DFT results

Ba2ScO4 (space group I4/mmm), (001) surface, 13.2 Å film by LDA → work function φ 4.52 eV
Mo<sub>2</sub>FeKO<sub>8</sub> (space group P-3m1), (10-10)-oriented surface, 9.8 Å thick film by r2SCAN → ionization potential 5.84 eV
Rh<sub>2</sub>TiSi (space group I4/mmm), (100)-oriented surface, 7.8 Å thick film by r²SCAN+SOC → density of states within about 0.2 eV of the Fermi energy 0.594 states/eV per atom
In<sub>2</sub>Pd<sub>4</sub>LaMg (space group R-3m), Li on the Mg site, substituted fraction x = 1/4 by r2SCAN → substitutional energy 0.31 eV
CoRhIrRu<sub>2</sub> (space group C2/c) by PBEsol → mean nearest-neighbour (NN) distance of rhodium for a coordination number of 12 2.663 angstrom, mean nearest-neighbour (NN) distance of iridium for a coordination number of 12 2.664 angstrom
Ti<sub>2</sub>Hf<sub>3</sub>Ge<sub>3</sub> (space group P6<sub>3</sub>/mcm), neutral Ti monovacancy, 32-atom host supercell, chemical potentials taken from the elemental phases by PBEsol → E<sub>form</sub> 2.77 eV
Sn<sub>4</sub>S<sub>6</sub>SeTe (space group R3m), neutral Te interstitial, 24-atom host supercell, chemical potentials taken from the elemental phases by SCAN+rVV10 (remark: doubtful: it includes the strain energy of another functional's geometry) → E<sub>form</sub> 1.38 eV
ilmenite cadmium metastannate, neutral interstitial C atom, 40-atom host supercell, chemical potentials taken from the elemental phases by PBEsol → E<sub>form</sub> 5.06 eV
TiTaNbRh (space group P4mm) by PET-OMat-S (machine-learned potential) → Voigt–Reuss–Hill shear modulus 52.40 GPa, E<sub>VRH</sub> 143.2 GPa, c<sub>11</sub> 224.4 GPa, c<sub>12</sub> 181.1 GPa, c<sub>13</sub> 137.2 GPa, c<sub>33</sub> 248.5 GPa
rhombohedral arsenic tritelluride, nanosheet, 2-layer-thick film by rVV10 → m<sub>e</sub>* 0.06 mₑ
ZrLa<sub>2</sub>O<sub>5</sub> (space group Cmcm), neutral La monovacancy, 32-atom host supercell, chemical potentials taken from the elemental phases by HSE06 (remark: doubtful: it includes the strain energy of another functional's geometry) → E<sub>form</sub> 12.20 eV
Au<sub>7</sub>Mn (space group C2/m), Ni on the Mn site, substituted fraction x = 1/4 by r2SCAN (remark: doubtful) → density of states within about 0.4 eV of the Fermi energy 0.343 states/eV per atom, degree of spin polarisation around E<sub>F</sub> 9.80 %, total magnetization of the cell 12.76 μ_B, maximum site-projected spin moment 4.418 μ_B
AlInPAs (space group Cm), (010)-oriented surface, 8.2 Å thick film by HSE06 → ionization potential 5.78 eV
phosphonium bromide (PH<sub>4</sub>Br) (space group P4/nmm), neutral H interstitial, 48-site supercell by vdW-DF-cx (remark: doubtful: differences from other cells or methods may come from unequal k-meshes, smearings or other settings) → maximum site-projected spin moment 0.272 μ_B
copper(I) tetrabromoaluminate (CuAlBr<sub>4</sub>) (space group C2) by GW (G₀W₀@HSE06) → optical absorption threshold at 10 per micron 6.018 eV, optical reflectivity at a wavelength of 589 nm 9.012 %, optical constant n at 589 nm 1.858, absorption index k at 589 nm 0.000, optical constant n at 193 nm 2.271, absorption index k at 193 nm 0.251
GaCuPdHf (space group F-43m) by PET-OMAD-S (machine-learned potential) → Voigt–Reuss–Hill shear modulus 18.09 GPa, E<sub>VRH</sub> 52.13 GPa, c<sub>11</sub> 155.0 GPa, c<sub>12</sub> 142.0 GPa, c<sub>44</sub> 34.80 GPa, Poisson's ratio (Voigt–Reuss–Hill average) 0.441
Rb3CrF6 (space group Fm-3m) by PBEsol → formation enthalpy -2.78 eV atom⁻¹
NiSi2 (space group Fm-3m), Cr substituting for Ni, 1 in 16 by SevenNet-0 (machine-learned potential) → substitutional energy 0.67 eV
Cu3Au-type Cu<sub>3</sub>Pd, Fe on the Cu site, substituted fraction x = 1/24 by PET-OMat-S (machine-learned potential) → substitutional energy 0.46 eV
La3HfBi5 (space group P63/mcm), Zr substituting for La, 1 in 12 by HSE06 (remark: doubtful) → density of states within about 0.4 eV of the Fermi energy 0.248 states/eV per atom
SnInAu<sub>2</sub>Ba (space group I-4m2), (100)-oriented surface, 6.9 Å thick film by LDA (remark: doubtful: it includes the strain energy of another functional's geometry) → surface formation energy 0.84 J/m2
Ga<sub>4</sub>Au<sub>3</sub>RhCa<sub>2</sub> (space group P-4m2) by r2SCAN → length of lattice vector a 4.184 angstrom, lattice parameter c 11.07 angstrom
AgCuCo<sub>6</sub> (space group Pmm2) by PBEsol+DMFT → maximum long-time d-shell magnetic moment in the paramagnetic phase 1.375 μ_B, highest instantaneous on-site magnetic moment of the d electrons 1.781 μ_B, mass enhancement m*/m 3.501
AuLaAs (space group P3m1), (11-20)-oriented surface, 11.0 Å thick film by r2SCAN → calculated band gap E<sub>g</sub> 0.00 eV